1. aluminium nitride, vacancy–Hf defect pair (V_Al–Hf_Al), charge 0, spin 1, about Cs symmetry, nucleus: Al with 4 N at 1.87 to 1.89 Å, 1.89 Å from the atom with the most spin, mean of 2 alike: DD-PBE0 on HSE06 geometries (remark: the isotropic part lacks core polarization) ²⁷Al isotropic hyperfine coupling constant -12.8 MHz, ²⁷Al dipolar hyperfine coupling b (A∥ = a_iso + 2b) 0.66 MHz